First-principles data

Crystal; System; Functional; E_kin,⊥ of the B atom at 38.08 fs [eV]; E_kin,⊥ of the B atom at 50.62 fs [eV]
substrate-free single-layer h-BN; recoil ejection of B from the surface, kick 25° from the outward normal at a random open azimuth to the B atom, which has 3 B-N bonds to the surface and is outermost, 4.06 nm² cell at 0 K, one trajectory after a recoil of 21.0 eV; r²SCAN molecular dynamics; 1.21; 0.87